DFT results

At the DFT (r2SCAN) level, a film with its surfaces parallel to the (101) planes of TaRu3Ge2 (~11 Å thick, indexed on the ordered crystal's axes, outermost Ru replaced by Ni) shows an E_vac − EF of 4.88 eV. At the hybrid DFT (HSE06) level, the (100) surface of SrIrGe3 (I4mm) (13.3 Å film) shows an E_vac − EF of 3.90 eV. According to DFT (r2SCAN), a film with its surfaces parallel to the (001) planes of ZrWSi (around 8 Å in thickness, indices relative to the ordered structure's axes) has an E_vac − EF of 4.15 eV. At the MS-B86bl level, the (10-10) surface of SrAu2AgZn2 (P-3m1) (11.6 Å film) shows an E_vac − EF of 3.83 eV. According to r²SCAN+D3(BJ)-ATM, the (001) facet of Au5Zn2 (C2/c) (3.7 Å thick) has an E_vac − EF of 4.55 eV. At the DFT-LDA level, the (11-20) surface of Ba2PtAl2 (R-3m) (6.4 Å film) shows an E_vac − EF of 1.93 eV. According to DFT (r2SCAN), the (100) surface of ZrAgAl (Cmcm) (9.3 Å film) has an E_vac − EF of 3.59 eV. At the HSE12 level, a film with its surfaces parallel to the (110) planes of Zr3Fe2Rh (≈9-Å-thick layer, film plane {110} in the underlying cubic frame, outermost Fe exchanged for Ru) (remark: doubtful) shows an E_vac − EF of 4.37 eV. According to DFT (r2SCAN), the (110) surface of USb (Fm-3m) (8.6 Å film) has an E_vac − EF of 3.55 eV. At the HSE12s level, the (110) facet of Y3ZnGa2 (P4/mmm) (7.4 Å thick) (remark: doubtful: the cell's symmetry or starting geometry may have kept it from a lower structure) shows an E_vac − EF of 3.65 eV. At the HISS+SOC level, the (11-20) surface of TiTaZnC (R3m) (6.1 Å film) shows an E_vac − EF of 3.13 eV. According to WC, the (100) facet of SnGe3 (P2/m) (13.6 Å film with H-terminated surfaces) (remark: doubtful: a label or description may not fit the structure that was computed) has an E_vac − EF of 4.18 eV. At the DFT (PBEsol) level, the (11-20) surface of TiPo (P63/mmc) (9.3 Å film) shows an E_vac − EF of 3.77 eV. According to r²SCAN+D3(BJ), the (100) facet of Cu2PS4 (I-42m) (13.3 Å thick) has an E_vac − EF of 6.01 eV. At the DFT (PBEsol) level, a film with its surfaces parallel to the (100) planes of KAgF5 (~13 Å thick, indexed on the ordered crystal's axes, outermost F replaced by Cl) shows an E_vac − EF of 8.04 eV. According to DFT-LDA, the (001) facet of LiUN2 (I41/amd) (11.0 Å thick) has an E_vac − EF of 2.19 eV. According to hybrid DFT (HSE06), the (11-20) facet of BaRhPd2Ga4 (R-3m) (8.5 Å thick) has an E_vac − EF of 3.76 eV. At the hybrid DFT (HSE06) level, the (110) surface of Au5Cu (P4/mmm) (4.0 Å film) (remark: doubtful) shows an E_vac − EF of 5.16 eV. According to DFT (r2SCAN), the (010) surface of SrPt2SnAs (P21/m) (8.9 Å film) has an E_vac − EF of 4.02 eV. At the DFT (PBEsol) level, the (010) surface of TaW2Mo (Imm2) (4.5 Å film) shows an E_vac − EF of 4.60 eV. According to PBEsol+SOC, the (100) facet of YbCr2Si2 (I4/mmm) (7.4 Å thick) (remark: doubtful) has an E_vac − EF of 4.16 eV. At the MS-B86bl level, the (110) surface of TiPd2In (Fm-3m) (9.0 Å film) shows an E_vac − EF of 4.10 eV. According to BEEF-vdW, the (100) facet of Ba3Al2Sn2 (Immm) (11.4 Å thick) has an E_vac − EF of 3.29 eV. At the HISS level, the (100) facet of BiSb3Te6 (Imm2) (4.3 Å thick) (remark: doubtful) shows an E_vac − EF of 4.11 eV.